Calculated properties

r²SCAN predicts that In$_{9}$Ir$_{4}$Sc$_{11}$ in Cmmm has a states at Fermi level with spin-orbit coupling of 0.45 per eV per atom. r²SCAN predicts that BeAgAsO$_{4}$ in I$\bar{4}$ has an energy above hull of 11 meV/atom, a cohesive energy of 4.59 eV/atom and a density of 4.84 g/cm³.